First-principles data

Crystal  Space group  System  Method  Remark  Result
stannite HgCu2GeS4  -  B at the Hg position, 1 of 4 replaced  GGA-PBEsol  -  computed E_gap (HOMO-LUMO) 0.000 eV
anti-ReO3 Cu3N  -  Si at the N position, x_Si = 11.1%  GGA-PBEsol  doubtful: the moment doesn't fit the electron count, so bands are partly filled on this k-mesh  computed E_gap (HOMO-LUMO) 0.000 eV
In2YRbCl6  R3, #146  S at the Cl position (site 2 of 2), 1 of 24 replaced  DD-RSH-CAM  -  computed E_gap (HOMO-LUMO) 2.324 eV; total magnetization of the cell 1 μB; largest local magnetic moment (spin contribution) 0.403 μB
InSiTe3  P-31m, #162  Ir at the Si position, 1 of 6 replaced  LDA  -  computed E_gap (HOMO-LUMO) 0.000 eV
Cd5Zn3SSe7  R3m  neutral Zn vacancy (site 3 of 3), 48-atom cell  HSE  -  computed E_gap (HOMO-LUMO) 0.000 eV
Al3In3PSb5  P3m1, #156  neutral Sb-on-In antisite defect (next to 4 Sb), 36-atom supercell  HSEsol  -  computed E_gap (HOMO-LUMO) 0.000 eV; total magnetization of the cell 0.000 μB; largest local magnetic moment (spin contribution) 0.000 μB
Al6PAs3Sb2  P3m1, #156  neutral vacancy on the As sublattice (site 1 of 3), 48-atom supercell  GGA-PBEsol  -  computed E_gap (HOMO-LUMO) 0.000 eV
Cd3Mg3Se4Te2  P3m1, #156  neutral Mg-on-Se antisite defect (site 2 of 4), 48-atom supercell  B3LYP  -  computed E_gap (HOMO-LUMO) 0.027 eV; largest local magnetic moment (spin contribution) 0.051 μB